Relaxed structures from a DFT study of Ir(PF3) adsorbed on Si-terminated IrSi(011) (axes b < a < c) precovered with 10.2 P per nm²

They can include metastable forms and reference structures, such as a clean host or a free molecule. Learned potentials proposed many of the starting structures, and made any amorphous part.

A slab (F3Ir49P17Si48), relaxed in rev-vdW-DF2 with the first 48 atoms held:
117
Lattice="13.176 0 0 -5.5698 11.9409 0 0 0 25" pbc="T T F"
Si 6.923 2.416 6
Si -0.296 2.818 6
Si 2.237 5.401 6
Si 8.194 5.803 6
Si -2.449 8.386 6
Si 3.507 8.788 6
Si 6.04 11.371 6
Si -1.179 11.774 6
Ir 0.398 0.6 6.788
Ir 4.62 2.107 6.788
Ir 8.888 3.585 6.788
Ir -0.066 5.092 6.788
Ir 4.201 6.571 6.788
Ir 8.423 8.078 6.788
Ir -0.485 9.556 6.788
Ir 3.737 11.063 6.788
Ir 6.696 0.194 7.05
Ir 10.963 1.672 7.05
Ir 2.009 3.179 7.05
Ir 6.277 4.657 7.05
Ir -2.677 6.164 7.05
Ir 1.59 7.643 7.05
Ir 5.812 9.15 7.05
Ir -3.096 10.628 7.05
Si 2.703 0.961 7.837
Si 8.66 1.364 7.837
Si 11.193 3.947 7.837
Si 3.973 4.349 7.837
Si 6.506 6.932 7.837
Si -0.713 7.334 7.837
Si 1.82 9.917 7.837
Si 7.777 10.319 7.837
Si 12.434 0.724 8.916
Si 5.215 1.126 8.916
Si 7.747 3.709 8.916
Si 0.528 4.111 8.916
Si 3.061 6.694 8.916
Si 9.018 7.096 8.916
Si -1.625 9.68 8.916
Si 4.331 10.082 8.916
Ir 10.131 0.415 9.704
Ir 1.222 1.894 9.704
Ir 5.444 3.401 9.704
Ir 9.712 4.879 9.704
Ir 0.758 6.386 9.704
Ir 5.025 7.864 9.704
Ir -3.929 9.371 9.704
Ir 0.339 10.849 9.704
Ir 3.31 0 10.01
Ir 7.539 1.527 9.988
Ir -1.377 2.978 9.995
Ir 2.857 4.522 9.986
Ir 7.144 5.985 10.031
Ir -1.841 7.485 10.045
Ir 2.44 8.964 10.007
Ir 6.641 10.46 9.965
Si 3.501 2.311 10.696
Si 4.87 5.636 10.707
Si 7.305 8.286 10.713
Si 0.174 8.613 10.727
Si 2.621 11.271 10.705
Si 9.532 2.657 10.797
Si -1.202 5.273 10.758
Si -4.558 11.602 10.775
Si 0.13 2.009 11.837
Si 6.067 2.47 11.824
Si 1.291 5.446 11.82
Si 3.935 7.977 11.815
Si -3.354 8.396 11.845
Si -0.76 10.954 11.818
Si 5.166 11.396 11.81
Si 8.701 4.991 11.89
Ir 2.051 3.267 12.615
Ir 6.742 0.287 12.673
Ir 11.018 1.656 12.657
Ir 6.342 4.7 12.692
Ir 1.642 7.691 12.706
Ir 5.856 9.243 12.691
Ir -3.033 10.666 12.7
Ir 4.032 1.171 12.757
Ir -0.626 4.222 12.795
Ir 3.638 5.669 12.782
Ir 7.831 7.169 12.791
Ir -1.061 8.632 12.821
Ir 3.141 10.13 12.769
Ir -2.644 6.217 12.92
Ir 8.406 2.731 12.965
Ir 7.515 11.691 12.952
Si 4.374 3.478 13.602
Si 5.556 6.94 13.645
Si 0.862 9.94 13.64
Si 9.038 0.493 13.669
Si 1.802 1.039 13.722
Si -0.276 6.463 13.704
Si 8.198 9.48 13.663
Si 10.223 3.999 14.056
P 5.426 0.742 14.573
P 2.625 6.74 14.592
P 4.515 9.63 14.573
P -2.094 9.723 14.606
P 11.743 0.593 14.667
P 0.979 3.734 14.651
P 7.184 3.781 14.656
P 9.137 6.772 14.67
Ir -1.167 2.785 15.192
P 5.347 2.801 15.626
P 4.466 7.645 15.624
P -0.221 10.669 15.62
P 0.885 5.774 15.656
P -3.932 8.857 15.668
P 4.398 11.595 15.668
P 1.228 1.933 15.825
P 8.797 4.89 15.822
P 11.311 2.876 17.251
F 9.832 2.457 17.638
F -1.842 4.261 18.012
F 12.047 2.016 18.351

A slab (F3Ir49P17Si48), relaxed in rev-vdW-DF2 with the first 48 atoms held:
117
Lattice="13.176 0 0 -5.5698 11.9409 0 0 0 25" pbc="T T F"
Si 6.923 2.416 6
Si -0.296 2.818 6
Si 2.237 5.401 6
Si 8.194 5.803 6
Si -2.449 8.386 6
Si 3.507 8.788 6
Si 6.04 11.371 6
Si -1.179 11.774 6
Ir 0.398 0.6 6.788
Ir 4.62 2.107 6.788
Ir 8.888 3.585 6.788
Ir -0.066 5.092 6.788
Ir 4.201 6.571 6.788
Ir 8.423 8.078 6.788
Ir -0.485 9.556 6.788
Ir 3.737 11.063 6.788
Ir 6.696 0.194 7.05
Ir 10.963 1.672 7.05
Ir 2.009 3.179 7.05
Ir 6.277 4.657 7.05
Ir -2.677 6.164 7.05
Ir 1.59 7.643 7.05
Ir 5.812 9.15 7.05
Ir -3.096 10.628 7.05
Si 2.703 0.961 7.837
Si 8.66 1.364 7.837
Si 11.193 3.947 7.837
Si 3.973 4.349 7.837
Si 6.506 6.932 7.837
Si -0.713 7.334 7.837
Si 1.82 9.917 7.837
Si 7.777 10.319 7.837
Si 12.434 0.724 8.916
Si 5.215 1.126 8.916
Si 7.747 3.709 8.916
Si 0.528 4.111 8.916
Si 3.061 6.694 8.916
Si 9.018 7.096 8.916
Si -1.625 9.68 8.916
Si 4.331 10.082 8.916
Ir 10.131 0.415 9.704
Ir 1.222 1.894 9.704
Ir 5.444 3.401 9.704
Ir 9.712 4.879 9.704
Ir 0.758 6.386 9.704
Ir 5.025 7.864 9.704
Ir -3.929 9.371 9.704
Ir 0.339 10.849 9.704
Ir 2.83 4.453 9.94
Ir 7.537 1.532 10.027
Ir -1.353 3.007 10.029
Ir 7.108 5.985 9.953
Ir -1.833 7.508 10.008
Ir 2.465 8.985 10.023
Ir 6.651 10.473 10.041
Ir -2.261 11.931 9.97
Si 9.542 2.657 10.733
Si -1.173 5.306 10.705
Si 7.289 8.264 10.733
Si 0.188 8.643 10.694
Si 2.604 11.283 10.715
Si 3.499 2.261 10.802
Si 4.776 5.638 10.787
Si -4.507 11.602 10.755
Si 0.186 2.028 11.849
Si 8.64 5.029 11.796
Si 1.43 5.449 11.82
Si -3.359 8.513 11.825
Si -0.764 11.058 11.84
Si 5.168 11.407 11.845
Si 5.997 2.445 11.862
Si 4.007 8.001 11.874
Ir 6.38 4.741 12.54
Ir 1.624 7.702 12.635
Ir 11.027 1.741 12.691
Ir -2.631 6.253 12.662
Ir -1.097 8.651 12.731
Ir 6.725 0.253 12.758
Ir 8.292 2.689 12.811
Ir 2.125 3.337 12.762
Ir -0.626 4.167 12.761
Ir 7.913 7.244 12.815
Ir 3.179 10.154 12.767
Ir -3.002 10.777 12.772
Ir 5.872 9.233 12.908
Ir 7.468 11.67 12.876
Ir 4.115 1.334 13.037
Ir 3.758 5.815 13.044
Si 9.073 0.537 13.63
Si 10.256 3.976 13.606
Si -0.323 6.494 13.582
Si 0.873 9.899 13.621
Si 1.781 1.056 13.738
Si 5.753 6.939 13.747
Si 8.252 9.509 13.726
Si 4.466 3.627 13.754
P 11.943 0.806 14.623
P 0.751 3.802 14.61
P 7.301 3.952 14.567
P 9.325 6.713 14.605
P -2.02 9.682 14.591
P 2.414 6.879 14.7
P 4.461 9.787 14.675
P 5.538 0.568 14.776
P 9.208 4.686 15.58
P 0.602 5.866 15.64
P -0.172 10.392 15.636
P 0.601 1.8 15.667
P -3.772 8.761 15.655
P 4.511 11.881 15.652
P 5.442 3.891 15.814
Ir 4.771 6.251 15.752
P 3.454 8.267 16.082
P 6.05 6.877 17.361
F 6.551 8.373 17.357
F 7.438 6.192 17.659
F 5.473 6.842 18.825

A slab (F3Ir49P17Si48), relaxed in rev-vdW-DF2 with the first 48 atoms held:
117
Lattice="13.176 0 0 -5.5698 11.9409 0 0 0 25" pbc="T T F"
Si 6.923 2.416 6
Si -0.296 2.818 6
Si 2.237 5.401 6
Si 8.194 5.803 6
Si -2.449 8.386 6
Si 3.507 8.788 6
Si 6.04 11.371 6
Si -1.179 11.774 6
Ir 0.398 0.6 6.788
Ir 4.62 2.107 6.788
Ir 8.888 3.585 6.788
Ir -0.066 5.092 6.788
Ir 4.201 6.571 6.788
Ir 8.423 8.078 6.788
Ir -0.485 9.556 6.788
Ir 3.737 11.063 6.788
Ir 6.696 0.194 7.05
Ir 10.963 1.672 7.05
Ir 2.009 3.179 7.05
Ir 6.277 4.657 7.05
Ir -2.677 6.164 7.05
Ir 1.59 7.643 7.05
Ir 5.812 9.15 7.05
Ir -3.096 10.628 7.05
Si 2.703 0.961 7.837
Si 8.66 1.364 7.837
Si 11.193 3.947 7.837
Si 3.973 4.349 7.837
Si 6.506 6.932 7.837
Si -0.713 7.334 7.837
Si 1.82 9.917 7.837
Si 7.777 10.319 7.837
Si 12.434 0.724 8.916
Si 5.215 1.126 8.916
Si 7.747 3.709 8.916
Si 0.528 4.111 8.916
Si 3.061 6.694 8.916
Si 9.018 7.096 8.916
Si -1.625 9.68 8.916
Si 4.331 10.082 8.916
Ir 10.131 0.415 9.704
Ir 1.222 1.894 9.704
Ir 5.444 3.401 9.704
Ir 9.712 4.879 9.704
Ir 0.758 6.386 9.704
Ir 5.025 7.864 9.704
Ir -3.929 9.371 9.704
Ir 0.339 10.849 9.704
Ir -1.862 7.454 9.921
Ir 3.318 0.005 10.002
Ir 7.538 1.533 10.042
Ir -1.338 3.005 10.044
Ir 7.135 5.991 10.009
Ir 2.422 8.968 10.014
Ir 6.657 10.486 9.983
Ir 2.852 4.506 10.052
Si 9.571 2.653 10.723
Si -1.193 5.307 10.727
Si 4.867 5.638 10.717
Si 7.318 8.296 10.704
Si 2.603 11.271 10.72
Si 3.496 2.297 10.756
Si 0.081 8.617 10.825
Si -4.517 11.61 10.805
Si 6.015 2.475 11.83
Si 8.66 5.021 11.822
Si 1.335 5.422 11.841
Si 3.939 7.992 11.809
Si -3.254 8.445 11.809
Si 5.212 11.462 11.826
Si 0.232 2.022 11.894
Si -0.695 11.021 11.867
Ir 11.053 1.743 12.726
Ir 6.346 4.741 12.68
Ir -2.586 6.307 12.721
Ir 1.654 7.715 12.669
Ir 5.888 9.262 12.669
Ir -3 10.654 12.687
Ir 6.798 0.311 12.848
Ir 4.113 1.272 12.818
Ir 8.339 2.711 12.799
Ir -0.631 4.2 12.81
Ir 3.623 5.682 12.8
Ir 7.852 7.162 12.762
Ir 3.215 10.157 12.754
Ir 2.068 3.251 12.925
Ir 7.554 11.712 12.978
Ir -0.955 8.74 13.096
Si 5.567 6.977 13.623
Si 9.122 0.526 13.653
Si 4.417 3.557 13.696
Si 10.265 3.985 13.656
Si -0.269 6.504 13.681
Si 8.158 9.466 13.652
Si 1.014 9.995 13.658
Si 1.764 1.036 14.077
P 7.326 3.833 14.58
P 9.213 6.677 14.58
P 2.603 6.777 14.594
P 4.602 9.709 14.592
P 11.914 0.81 14.68
P 5.519 0.978 14.688
P 0.683 3.807 14.687
P -2.434 9.59 14.709
Ir -2.005 11.768 15.212
P -0.279 9.717 15.527
P 9.152 4.699 15.625
P 4.496 7.689 15.613
P 5.572 3.033 15.688
P 0.793 5.904 15.681
P 9.04 8.618 15.707
P 4.526 11.754 15.658
P 0.359 1.907 15.839
P 3.078 0.117 17.312
F 3.039 1.583 17.903
F -3.867 11.553 17.912
F -1.55 11.416 18.408

A slab (F3Ir49P17Si48), relaxed in rev-vdW-DF2 with the first 48 atoms held:
117
Lattice="13.176 0 0 -5.5698 11.9409 0 0 0 25" pbc="T T F"
Si 6.923 2.416 6
Si -0.296 2.818 6
Si 2.237 5.401 6
Si 8.194 5.803 6
Si -2.449 8.386 6
Si 3.507 8.788 6
Si 6.04 11.371 6
Si -1.179 11.774 6
Ir 0.398 0.6 6.788
Ir 4.62 2.107 6.788
Ir 8.888 3.585 6.788
Ir -0.066 5.092 6.788
Ir 4.201 6.571 6.788
Ir 8.423 8.078 6.788
Ir -0.485 9.556 6.788
Ir 3.737 11.063 6.788
Ir 6.696 0.194 7.05
Ir 10.963 1.672 7.05
Ir 2.009 3.179 7.05
Ir 6.277 4.657 7.05
Ir -2.677 6.164 7.05
Ir 1.59 7.643 7.05
Ir 5.812 9.15 7.05
Ir -3.096 10.628 7.05
Si 2.703 0.961 7.837
Si 8.66 1.364 7.837
Si 11.193 3.947 7.837
Si 3.973 4.349 7.837
Si 6.506 6.932 7.837
Si -0.713 7.334 7.837
Si 1.82 9.917 7.837
Si 7.777 10.319 7.837
Si 12.434 0.724 8.916
Si 5.215 1.126 8.916
Si 7.747 3.709 8.916
Si 0.528 4.111 8.916
Si 3.061 6.694 8.916
Si 9.018 7.096 8.916
Si -1.625 9.68 8.916
Si 4.331 10.082 8.916
Ir 10.131 0.415 9.704
Ir 1.222 1.894 9.704
Ir 5.444 3.401 9.704
Ir 9.712 4.879 9.704
Ir 0.758 6.386 9.704
Ir 5.025 7.864 9.704
Ir -3.929 9.371 9.704
Ir 0.339 10.849 9.704
Ir 3.31 0 10.01
Ir 7.539 1.527 9.987
Ir -1.377 2.978 9.995
Ir 2.857 4.522 9.986
Ir 7.145 5.985 10.031
Ir -1.84 7.485 10.045
Ir 2.44 8.964 10.007
Ir 6.641 10.46 9.964
Si 3.501 2.31 10.696
Si 4.87 5.636 10.707
Si 7.305 8.286 10.713
Si 0.175 8.613 10.727
Si 2.622 11.271 10.705
Si 9.533 2.657 10.798
Si -1.202 5.273 10.758
Si -4.559 11.602 10.776
Si 0.131 2.009 11.838
Si 6.068 2.471 11.824
Si 1.293 5.447 11.82
Si 3.936 7.978 11.815
Si -3.354 8.397 11.845
Si -0.759 10.954 11.818
Si 5.168 11.399 11.811
Si 8.702 4.991 11.89
Ir 2.053 3.268 12.615
Ir 6.743 0.287 12.673
Ir 11.02 1.658 12.661
Ir 6.342 4.701 12.694
Ir 1.643 7.692 12.706
Ir 5.858 9.245 12.691
Ir -3.032 10.667 12.701
Ir 4.034 1.172 12.756
Ir -0.625 4.221 12.794
Ir 3.639 5.671 12.783
Ir 7.832 7.169 12.791
Ir -1.06 8.633 12.82
Ir 3.142 10.13 12.768
Ir -2.643 6.218 12.918
Ir 8.407 2.732 12.965
Ir 7.517 11.694 12.954
Si 4.375 3.479 13.601
Si 5.557 6.942 13.645
Si 0.863 9.941 13.639
Si 9.039 0.493 13.669
Si 1.804 1.04 13.723
Si -0.276 6.463 13.703
Si 8.199 9.481 13.663
Si 10.226 4 14.056
P 5.428 0.743 14.572
P 2.627 6.741 14.592
P 4.517 9.633 14.573
P -2.093 9.723 14.606
P 11.745 0.595 14.67
P 0.981 3.736 14.651
P 7.186 3.782 14.657
P 9.139 6.772 14.669
Ir -1.165 2.789 15.195
P 5.347 2.802 15.626
P 4.468 7.647 15.624
P -0.219 10.67 15.62
P 0.885 5.775 15.655
P -3.931 8.857 15.668
P 4.397 11.596 15.668
P 1.231 1.936 15.826
P 8.8 4.89 15.822
P 11.318 2.877 17.255
F 9.841 2.45 17.646
F -1.841 4.263 18.015
F 12.062 2.022 18.353

A slab (Ir48P16Si48), relaxed in rev-vdW-DF2 with the first 48 atoms held:
112
Lattice="13.176 0 0 -5.5698 11.9409 0 0 0 25" pbc="T T F"
Si 6.923 2.416 6
Si -0.296 2.818 6
Si 2.237 5.401 6
Si 8.194 5.803 6
Si -2.449 8.386 6
Si 3.507 8.788 6
Si 6.04 11.371 6
Si -1.179 11.774 6
Ir 0.398 0.6 6.788
Ir 4.62 2.107 6.788
Ir 8.888 3.585 6.788
Ir -0.066 5.092 6.788
Ir 4.201 6.571 6.788
Ir 8.423 8.078 6.788
Ir -0.485 9.556 6.788
Ir 3.737 11.063 6.788
Ir 6.696 0.194 7.05
Ir 10.963 1.672 7.05
Ir 2.009 3.179 7.05
Ir 6.277 4.657 7.05
Ir -2.677 6.164 7.05
Ir 1.59 7.643 7.05
Ir 5.812 9.15 7.05
Ir -3.096 10.628 7.05
Si 2.703 0.961 7.837
Si 8.66 1.364 7.837
Si 11.193 3.947 7.837
Si 3.973 4.349 7.837
Si 6.506 6.932 7.837
Si -0.713 7.334 7.837
Si 1.82 9.917 7.837
Si 7.777 10.319 7.837
Si 12.434 0.724 8.916
Si 5.215 1.126 8.916
Si 7.747 3.709 8.916
Si 0.528 4.111 8.916
Si 3.061 6.694 8.916
Si 9.018 7.096 8.916
Si -1.625 9.68 8.916
Si 4.331 10.082 8.916
Ir 10.131 0.415 9.704
Ir 1.222 1.894 9.704
Ir 5.444 3.401 9.704
Ir 9.712 4.879 9.704
Ir 0.758 6.386 9.704
Ir 5.025 7.864 9.704
Ir -3.929 9.371 9.704
Ir 0.339 10.849 9.704
Ir 3.329 0.015 10.029
Ir 7.538 1.531 10.029
Ir -1.357 3.001 10.028
Ir 2.851 4.516 10.029
Ir 7.133 5.986 10.028
Ir -1.835 7.502 10.029
Ir 2.446 8.971 10.029
Ir 6.655 10.487 10.028
Si 3.495 2.314 10.733
Si 9.551 2.654 10.733
Si -1.191 5.3 10.734
Si 4.865 5.638 10.733
Si 7.298 8.285 10.733
Si 0.178 8.624 10.734
Si 2.612 11.27 10.733
Si -4.509 11.609 10.733
Si 0.143 2.028 11.835
Si 6.021 2.481 11.836
Si 8.633 5.014 11.836
Si 1.335 5.466 11.836
Si 3.946 7.998 11.835
Si -3.352 8.451 11.836
Si -0.74 10.984 11.836
Si 5.138 11.436 11.836
Ir 6.731 0.287 12.736
Ir 11.031 1.744 12.735
Ir 2.044 3.272 12.737
Ir 6.345 4.73 12.737
Ir -2.642 6.258 12.737
Ir 1.658 7.715 12.738
Ir 5.847 9.242 12.735
Ir -3.028 10.7 12.737
Ir 4.042 1.217 12.821
Ir 8.324 2.686 12.82
Ir -0.645 4.202 12.821
Ir 3.638 5.671 12.82
Ir 7.845 7.188 12.821
Ir -1.049 8.657 12.821
Ir 3.159 10.172 12.82
Ir 7.441 11.641 12.82
Si 9.091 0.516 13.669
Si 1.751 0.995 13.67
Si 4.405 3.501 13.67
Si 10.241 3.98 13.669
Si -0.281 6.486 13.67
Si 5.554 6.966 13.67
Si 8.208 9.471 13.669
Si 0.868 9.951 13.67
P 5.442 0.736 14.63
P 11.982 0.765 14.629
P 0.755 3.721 14.63
P 7.296 3.75 14.63
P 2.61 6.734 14.63
P 9.245 6.706 14.63
P -2.077 9.721 14.63
P 4.558 9.691 14.63
P 0.676 1.683 15.66
P 5.483 2.817 15.661
P 9.168 4.667 15.66
P 0.797 5.804 15.661
P 4.479 7.654 15.661
P -3.89 8.789 15.661
P -0.207 10.639 15.661
P 4.6 11.777 15.66
